Computed values

| Compound | System | Method | Remark | Result |
|---|---|---|---|---|
| Mo on Al's site in a stack of amorphous Al2O3 between Mo(110) electrodes | z = 2.3 Å from the electrode's outer plane, interface 1, 4 O coordination, 8.9×10¹³ cm⁻² | DFT-r2SCAN | one site in one model; the defect moves or rebonds away from this site; includes another atom's leaving its site | electron transfer to the electrode from the defect (QTAIM/Bader), number of electrons 0.10; closest-neighbor bond length of the Mo atom, to O 1.86 Å; q$_{B}$(Mo), the net Bader charge 1.57 e |
| interstitial H in a stack of monoclinic HfO2(010) between Mo(110) electrodes with 5.6 more O per nm² | 1.6 Å from the terminating plane of the electrode at interface 1, density per area 9.4×10¹³ cm⁻² | DFT-r2SCAN | one site in one model | electron transfer to the electrode from the defect (QTAIM/Bader), number of electrons -0.31; closest-neighbor bond length of the H atom, to Mo 1.81 Å; q$_{B}$(H), the net Bader charge -0.50 e |
| interstitial H in a stack of orthorhombic Hf0.5Zr0.5O2 between TiN(111) electrodes with 5.6 more O per nm² | 2.2 Å from the terminating plane of the electrode at interface 2, density per area 6.3×10¹³ cm⁻² | DFT-r2SCAN | one site in one model | electron transfer to the electrode from the defect (QTAIM/Bader), number of electrons -0.36; closest-neighbor bond length of the H atom, to Zr 1.91 Å; q$_{B}$(H), the net Bader charge -0.52 e |
| an O vacancy in a stack of orthorhombic Hf0.5Zr0.5O2 between W(001) electrodes | 1.9 Å from the electrode's outer plane at interface 2, at a site bonded to 1 W + 2 Zr, 7.5×10¹³ per cm² | LAK | one site in one model | electron transfer to the electrode from the defect (QTAIM/Bader), number of electrons 0.59 |
| interstitial O in a TiN(001)/m-HfO$_{2}$(010)/TiN(001) stack | 2.1 Å from the terminating plane of the electrode at interface 2, density per area 9.4×10¹³ cm⁻² | DFT-PBEsol | one site in one model; the defect moves or rebonds away from this site; includes another atom's leaving its site | electron transfer to the electrode from the defect (QTAIM/Bader), number of electrons -0.05; q$_{B}$(O), the net Bader charge -1.31 e |
| Si at Hf's lattice site in an m-HfO$_{2}$(010) stack between W(110) electrodes | z = 2.8 Å from the electrode's outer plane, interface 1, 5 O coordination, 9.4×10¹³ cm⁻² | LAK | one site in one model; includes another atom's leaving its site | electron transfer to the electrode from the defect (QTAIM/Bader), number of electrons -0.70; q$_{B}$(Si), the net Bader charge 2.23 e |
| C on O's site in a stack of amorphous HfO2 between TaN(001) electrodes with 4.8 more O per nm² | 2.0 Å from the electrode's outer plane at interface 1, at a site bonded to 2 Hf + 1 Ta, 8.0×10¹³ per cm² | DFT-r2SCAN | one site in one model | electron transfer to the electrode from the defect (QTAIM/Bader), number of electrons -0.56; closest-neighbor bond length of the C atom, to Ta 1.96 Å; q$_{B}$(C), the net Bader charge -1.72 e |
| N on O's site in a stack of amorphous Al2O3 between W(110) electrodes with 6.2 more O per nm² | 1.2 Å from the electrode's outer plane at interface 1, at a site bonded to 1 Al + 3 W, 8.8×10¹³ per cm² | DFT-HSE06 | one site in one model; unstable Bader basins | electron transfer to the electrode from the defect (QTAIM/Bader), number of electrons -0.29; q$_{B}$(N), the net Bader charge -1.76 e |
| F on O's site in a stack of amorphous ZrO2 between Pt(111) electrodes | 2.4 Å from the electrode's outer plane at interface 1, at a site bonded to 1 Pt + 3 Zr, 9.9×10¹³ per cm² | LAK | one site in one model; run without spin | electron transfer to the electrode from the defect (QTAIM/Bader), number of electrons 0.38; q$_{B}$(F), the net Bader charge -0.81 e |
| substitutional F at the O site in an amorphous HfO$_{2}$ stack between Ti$_{3}$AlC(001) electrodes | mixed Al/Hf site (1 Al, 2 Hf), 1.8 Å from the electrode's outermost plane at interface 1, 7.2×10¹³ cm⁻² | DFT-PBEsol | one site in one model | electron transfer to the electrode from the defect (QTAIM/Bader), number of electrons 0.27; q$_{B}$(F), the net Bader charge -0.92 e |
| F doping on the O site in an amorphous Al$_{2}$O$_{3}$ capacitor stack with Pt(111) electrodes on both sides | mixed Al/Pt site (2 Al, 1 Pt), 2.5 Å from the electrode's outermost plane at interface 1, 9.9×10¹³ cm⁻² | DFT-PBEsol | one site in one model | electron transfer to the electrode from the defect (QTAIM/Bader), number of electrons 0.39; q$_{B}$(F), the net Bader charge -0.92 e |
| Si on Hf's site in a stack of amorphous HfO2 and amorphous SiO2 between TiN(001) electrodes with 1.7 more O per nm² | 3.4 Å from the electrode's outer plane at interface 1 (with the amorphous HfO2), in the amorphous HfO2, at a site bonded to 1 N + 6 O, 8.6×10¹³ per cm² | DFT-r2SCAN | one site in one model | electron transfer to the electrode from the defect (QTAIM/Bader), number of electrons -0.03; closest-neighbor bond length of the Si atom, to O 1.62 Å; q$_{B}$(Si), the net Bader charge 3.29 e |
| O vacancy in a sandwich of monoclinic ZrO$_{2}$(010) between TiN(001) electrodes | mixed Ti/Zr site (1 Ti, 2 Zr), 2.0 Å from the electrode's outermost plane at interface 1, 9.2×10¹³ cm⁻² | DFT-HSE06 | one site in one model | electron transfer to the electrode from the defect (QTAIM/Bader), number of electrons 0.43 |
| interstitial B in a stack of amorphous SiO$_{2}$ sandwiched between Ru(0001) electrodes, with an excess of 1.1 O per nm² | 1.4 Å from the terminating plane of the electrode at interface 1, density per area 10.5×10¹³ cm⁻² | DFT-PBEsol | one site in one model | electron transfer to the electrode from the defect (QTAIM/Bader), number of electrons 0.53; q$_{B}$(B), the net Bader charge 0.83 e |
| substitutional H_O in the a-SiO$_{2}$-based stack between Mo(110) electrodes, O excess 1.8 nm⁻² | mixed Mo/Si site (2 Mo, 1 Si), 1.1 Å from the electrode's outermost plane at interface 1, 8.9×10¹³ cm⁻² | DFT-PBEsol | one site in one model; the defect moves or rebonds away from this site | electron transfer to the electrode from the defect (QTAIM/Bader), number of electrons 0.01; q$_{B}$(H), the net Bader charge -0.41 e |
| Al_Si in an amorphous-SiO$_{2}$ stack between W(110) electrodes carrying 1.8×10¹⁴ additional O per cm² | 4-fold O-coordinated site in a-SiO$_{2}$, 3.0 Å from the electrode's outermost plane at interface 1, 8.8×10¹³ cm⁻² | DFT-r2SCAN | one site in one model; includes another atom's leaving its site | electron transfer to the electrode from the defect (QTAIM/Bader), number of electrons -0.50; closest-neighbor bond length of the Al atom, to O 1.72 Å; q$_{B}$(Al), the net Bader charge 2.59 e |
| N doping on the O site in an amorphous HfO$_{2}$ capacitor stack with Pt(111) electrodes on both sides | mixed Hf/Pt site (2 Hf, 1 Pt), 0.9 Å from the electrode's outermost plane at interface 1, 9.9×10¹³ cm⁻² | DFT-PBEsol | one site in one model; the defect moves or rebonds away from this site | electron transfer to the electrode from the defect (QTAIM/Bader), number of electrons -0.08; q$_{B}$(N), the net Bader charge -0.87 e |
| H_i in a supercell of a-Al$_{2}$O$_{3}$ between TiN(001) electrode slabs with an added 5.2 O per nm² | 2.5 Å from the terminating plane of the electrode at interface 1, density per area 8.6×10¹³ cm⁻² | DFT-HSE06 | one site in one model | electron transfer to the electrode from the defect (QTAIM/Bader), number of electrons 0.34; q$_{B}$(H), the net Bader charge 0.63 e |
| O-vacancy defect in a sandwich of Pt(111), amorphous SiO$_{2}$ and Pt(111) | mixed Pt/Si site (2 Pt, 1 Si), 1.5 Å from the electrode's outermost plane at interface 1, 9.9×10¹³ cm⁻² | DFT-r2SCAN | one site in one model | electron transfer to the electrode from the defect (QTAIM/Bader), number of electrons 1.07; shortest interatomic distance across the vacancy (Si–Pt) 2.33 Å |
| Si on Al's site in a stack of amorphous Al2O3 between Ru(0001) electrodes | 2.4 Å from the electrode's outer plane at interface 1, at a site bonded to 3 O + 2 Ru, 10.5×10¹³ per cm² | LAK | one site in one model | electron transfer to the electrode from the defect (QTAIM/Bader), number of electrons -0.27; q$_{B}$(Si), the net Bader charge 2.10 e |